crystal & system & functional & remark & log10 of the net rate per site in s⁻¹, ignoring competing reactions (150 °C) & log10 of the net rate per site in s⁻¹, ignoring competing reactions (250 °C) & log10 of the net rate per site in s⁻¹, ignoring competing reactions (350 °C) & log10 of the net rate per site in s⁻¹, ignoring competing reactions (450 °C) \\
\hline
a-Ta₂O₅ slab with 4.7 surface OH per nm² & reaction HfCp2Cl2 → Hf(C5H5)2Cl* + Cl* (HfCp2Cl2 = dichlorobis(cyclopentadienyl)hafnium), cell footprint 1.27 nm², gas pressure set to 10 Pa & transition-state theory on rev-vdW-DF2//r2SCAN+rVV10 & this method missed its lab check on sticking probabilities; one patch of a glass that a learned potential made; the product can fall back, so it assumes a further step that takes 1 s; the slab has a lower form & -2.3 & -4.5 & -6.2 & -7.3 \\